- isolated neutral Cd–Sb diatomic system, lowest state identified, atoms colliding head-on, vs. initial relative kinetic energy: scalar-relativistic ωB97M-V (remark: not checked against measurements) distance of closest approach (at 1 eV) 2.293 Å, distance of closest approach (at 3 eV) 2.060 Å, distance of closest approach (at 10 eV) 1.786 Å, distance of closest approach (at 30 eV) 1.521 Å, distance of closest approach (at 100 eV) 1.237 Å, distance of closest approach (at 300 eV) 0.988 Å
- isolated neutral Rh–Os diatomic system, lowest state identified, atoms colliding head-on, vs. initial relative kinetic energy: scalar-relativistic CCSD(T) (remark: not checked against measurements; lacks spin-orbit coupling, which matters here) distance of closest approach (at 1 eV) 1.787 Å, distance of closest approach (at 3 eV) 1.712 Å, distance of closest approach (at 10 eV) 1.566 Å, distance of closest approach (at 30 eV) 1.393 Å, distance of closest approach (at 100 eV) 1.171 Å
- isolated neutral Ni–Cs diatomic system, lowest state identified, atoms colliding head-on, vs. initial relative kinetic energy: scalar-relativistic PBE0 (remark: not checked against measurements) distance of closest approach (at 1 eV) 1.916 Å, distance of closest approach (at 3 eV) 1.772 Å, distance of closest approach (at 10 eV) 1.566 Å, distance of closest approach (at 30 eV) 1.345 Å, distance of closest approach (at 100 eV) 1.089 Å, distance of closest approach (at 300 eV) 0.868 Å
- isolated neutral Pd–Re diatomic system, lowest state identified, atoms colliding head-on, vs. initial relative kinetic energy: scalar-relativistic ωB97M-V (remark: not checked against measurements) distance of closest approach (at 300 eV) 0.958 Å, distance of closest approach (at 1000 eV) 0.729 Å, distance of closest approach (at 3000 eV) 0.537 Å
- isolated neutral Na–Cl diatomic system, lowest state identified, atoms colliding head-on, vs. initial relative kinetic energy: scalar-relativistic r2SCAN (remark: not checked against measurements) distance of closest approach (at 1 eV) 1.647 Å, distance of closest approach (at 3 eV) 1.570 Å, distance of closest approach (at 10 eV) 1.395 Å, distance of closest approach (at 30 eV) 1.121 Å, distance of closest approach (at 100 eV) 0.811 Å, distance of closest approach (at 300 eV) 0.595 Å
- isolated neutral N–Ti diatomic system, lowest state identified, atoms colliding head-on, vs. initial relative kinetic energy: scalar-relativistic r2SCAN (remark: not checked against measurements; r2SCAN's free Ti atom has a configuration that isn't the lowest in CCSD(T)) distance of closest approach (at 1 eV) 1.199 Å, distance of closest approach (at 3 eV) 1.157 Å, distance of closest approach (at 10 eV) 1.057 Å, distance of closest approach (at 30 eV) 0.912 Å, distance of closest approach (at 100 eV) 0.722 Å
- isolated neutral Sc–Mo diatomic system, lowest state identified, atoms colliding head-on, vs. initial relative kinetic energy: scalar-relativistic MP2 (remark: not checked against measurements) distance of closest approach (at 100 eV) 1.019 Å, distance of closest approach (at 300 eV) 0.803 Å, distance of closest approach (at 1000 eV) 0.575 Å
- an isolated pair of neutral Cl and Os atoms, lowest electronic state found, head-on collision, by centre-of-mass energy: scalar-relativistic Hartree-Fock (remark: not checked against measurements) distance of closest approach (at 300 eV) 0.833 Å, distance of closest approach (at 1000 eV) 0.596 Å, distance of closest approach (at 3000 eV) 0.4212 Å
- isolated neutral N–Hf diatomic system, lowest state identified, atoms colliding head-on, vs. initial relative kinetic energy: scalar-relativistic r2SCAN (remark: not checked against measurements) distance of closest approach (at 300 eV) 0.655 Å, distance of closest approach (at 1000 eV) 0.4553 Å, distance of closest approach (at 3000 eV) 0.3066 Å
- isolated neutral Ca–Ti diatomic system, lowest state identified, atoms colliding head-on, vs. initial relative kinetic energy: scalar-relativistic CCSD(T) (remark: not checked against measurements) distance of closest approach (at 10 eV) 1.547 Å, distance of closest approach (at 30 eV) 1.255 Å, distance of closest approach (at 100 eV) 0.949 Å, distance of closest approach (at 300 eV) 0.713 Å, distance of closest approach (at 1000 eV) 0.4831 Å, distance of closest approach (at 3000 eV) 0.3208 Å
- an isolated pair of neutral C and Lu atoms, lowest electronic state found, head-on collision, by centre-of-mass energy: scalar-relativistic CCSD(T) (remark: not checked against measurements; less sure, as one determinant describes the pair poorly) distance of closest approach (at 10 eV) 1.246 Å
- isolated neutral Na–Co diatomic system, lowest state identified, atoms colliding head-on, vs. initial relative kinetic energy: scalar-relativistic LDA (remark: not checked against measurements) distance of closest approach (at 1 eV) 1.685 Å, distance of closest approach (at 3 eV) 1.534 Å, distance of closest approach (at 10 eV) 1.304 Å, distance of closest approach (at 30 eV) 1.080 Å, distance of closest approach (at 100 eV) 0.841 Å, distance of closest approach (at 300 eV) 0.614 Å
- isolated neutral Al–Sr diatomic system, lowest state identified, atoms colliding head-on, vs. initial relative kinetic energy: scalar-relativistic r2SCAN (remark: not checked against measurements) distance of closest approach (at 1 eV) 2.246 Å, distance of closest approach (at 3 eV) 2.024 Å, distance of closest approach (at 10 eV) 1.669 Å, distance of closest approach (at 30 eV) 1.350 Å, distance of closest approach (at 100 eV) 1.021 Å, distance of closest approach (at 300 eV) 0.733 Å
- isolated neutral Cl–Ar diatomic system, lowest state identified, atoms colliding head-on, vs. initial relative kinetic energy: scalar-relativistic PBE0 (remark: not checked against measurements) distance of closest approach (at 1 eV) 2.177 Å, distance of closest approach (at 3 eV) 1.903 Å, distance of closest approach (at 10 eV) 1.571 Å, distance of closest approach (at 30 eV) 1.251 Å, distance of closest approach (at 100 eV) 0.966 Å, distance of closest approach (at 300 eV) 0.700 Å
- isolated neutral Kr–Re diatomic system, lowest state identified, atoms colliding head-on, vs. initial relative kinetic energy: scalar-relativistic CCSD(T) (remark: not checked against measurements) distance of closest approach (at 300 eV) 0.937 Å, distance of closest approach (at 1000 eV) 0.689 Å
- an isolated pair of neutral Br and Kr atoms, lowest electronic state found, head-on collision, by centre-of-mass energy: scalar-relativistic PBE0 (remark: not checked against measurements) distance of closest approach (at 1000 eV) 0.620 Å, distance of closest approach (at 3000 eV) 0.4348 Å
- isolated neutral He–O diatomic system, lowest state identified, atoms colliding head-on, vs. initial relative kinetic energy: scalar-relativistic r2SCAN (remark: not checked against measurements) distance of closest approach (at 1000 eV) 0.1225 Å, distance of closest approach (at 3000 eV) 0.0556 Å
- isolated neutral Si–Cd diatomic system, lowest state identified, atoms colliding head-on, vs. initial relative kinetic energy: scalar-relativistic LDA (remark: not checked against measurements) distance of closest approach (at 1000 eV) 0.538 Å, distance of closest approach (at 3000 eV) 0.366 Å
- an isolated pair of neutral Zr and Pt atoms, lowest electronic state found, head-on collision, by centre-of-mass energy: scalar-relativistic CCSD(T) (remark: not checked against measurements; lacks spin-orbit coupling, which matters here) distance of closest approach (at 1 eV) 1.748 Å, distance of closest approach (at 3 eV) 1.698 Å, distance of closest approach (at 10 eV) 1.582 Å, distance of closest approach (at 30 eV) 1.411 Å, distance of closest approach (at 100 eV) 1.176 Å
- isolated neutral I–Ba diatomic system, lowest state identified, atoms colliding head-on, vs. initial relative kinetic energy: scalar-relativistic ωB97M-V (remark: not checked against measurements) distance of closest approach (at 1000 eV) 0.753 Å, distance of closest approach (at 3000 eV) 0.539 Å
- an isolated pair of neutral Ne and Ba atoms, lowest electronic state found, head-on collision, by centre-of-mass energy: scalar-relativistic LDA (remark: not checked against measurements) distance of closest approach (at 1 eV) 2.133 Å, distance of closest approach (at 3 eV) 1.880 Å, distance of closest approach (at 10 eV) 1.577 Å, distance of closest approach (at 30 eV) 1.276 Å, distance of closest approach (at 100 eV) 0.977 Å, distance of closest approach (at 300 eV) 0.748 Å
- isolated neutral Si–Cs diatomic system, lowest state identified, atoms colliding head-on, vs. initial relative kinetic energy: scalar-relativistic PBE0 (remark: not checked against measurements) distance of closest approach (at 1 eV) 2.228 Å, distance of closest approach (at 3 eV) 2.023 Å, distance of closest approach (at 10 eV) 1.737 Å, distance of closest approach (at 30 eV) 1.452 Å, distance of closest approach (at 100 eV) 1.118 Å, distance of closest approach (at 300 eV) 0.818 Å
- isolated neutral Be–As diatomic system, lowest state identified, atoms colliding head-on, vs. initial relative kinetic energy: scalar-relativistic CCSD(T) (remark: not checked against measurements) distance of closest approach (at 1000 eV) 0.3123 Å, distance of closest approach (at 3000 eV) 0.1878 Å
- an isolated pair of neutral Ti and Hf atoms, lowest electronic state found, head-on collision, by centre-of-mass energy: scalar-relativistic Hartree-Fock (remark: not checked against measurements) distance of closest approach (at 300 eV) 0.840 Å, distance of closest approach (at 1000 eV) 0.615 Å, distance of closest approach (at 3000 eV) 0.4406 Å
- isolated neutral Mo–Re diatomic system, lowest state identified, atoms colliding head-on, vs. initial relative kinetic energy: scalar-relativistic PBE0 (remark: not checked against measurements) distance of closest approach (at 300 eV) 0.941 Å, distance of closest approach (at 1000 eV) 0.714 Å, distance of closest approach (at 3000 eV) 0.525 Å
- isolated neutral B–As diatomic system, lowest state identified, atoms colliding head-on, vs. initial relative kinetic energy: scalar-relativistic PBE0 (remark: not checked against measurements) distance of closest approach (at 1000 eV) 0.3457 Å, distance of closest approach (at 3000 eV) 0.2082 Å
- isolated neutral Tc–W diatomic system, lowest state identified, atoms colliding head-on, vs. initial relative kinetic energy: scalar-relativistic ωB97M-V (remark: not checked against measurements; lacks spin-orbit coupling, which matters here) distance of closest approach (at 1 eV) 1.668 Å, distance of closest approach (at 3 eV) 1.617 Å, distance of closest approach (at 10 eV) 1.505 Å, distance of closest approach (at 30 eV) 1.354 Å, distance of closest approach (at 100 eV) 1.145 Å
- an isolated pair of neutral Cl and Ge atoms, lowest electronic state found, head-on collision, by centre-of-mass energy: scalar-relativistic MP2 (remark: not checked against measurements) distance of closest approach (at 1000 eV) 0.512 Å
- an isolated pair of neutral V and Pb atoms, lowest electronic state found, head-on collision, by centre-of-mass energy: scalar-relativistic r2SCAN (remark: not checked against measurements; r2SCAN's free V atom has a configuration that isn't the lowest in CCSD(T); lacks spin-orbit coupling, which matters here) distance of closest approach (at 1 eV) 2.052 Å, distance of closest approach (at 3 eV) 1.923 Å, distance of closest approach (at 10 eV) 1.706 Å, distance of closest approach (at 30 eV) 1.453 Å, distance of closest approach (at 100 eV) 1.161 Å
- isolated neutral P–S diatomic system, lowest state identified, atoms colliding head-on, vs. initial relative kinetic energy: scalar-relativistic MP2 (remark: not checked against measurements) distance of closest approach (at 1 eV) 1.493 Å, distance of closest approach (at 3 eV) 1.446 Å, distance of closest approach (at 10 eV) 1.334 Å, distance of closest approach (at 30 eV) 1.165 Å, distance of closest approach (at 100 eV) 0.902 Å, distance of closest approach (at 300 eV) 0.638 Å
- isolated neutral Ti–Ba diatomic system, lowest state identified, atoms colliding head-on, vs. initial relative kinetic energy: scalar-relativistic LDA (remark: not checked against measurements) distance of closest approach (at 1000 eV) 0.612 Å, distance of closest approach (at 3000 eV) 0.4324 Å
- isolated neutral Si–Lu diatomic system, lowest state identified, atoms colliding head-on, vs. initial relative kinetic energy: scalar-relativistic Hartree-Fock (remark: not checked against measurements) distance of closest approach (at 1 eV) 2.058 Å, distance of closest approach (at 3 eV) 1.916 Å, distance of closest approach (at 10 eV) 1.611 Å, distance of closest approach (at 30 eV) 1.331 Å, distance of closest approach (at 100 eV) 1.046 Å, distance of closest approach (at 300 eV) 0.788 Å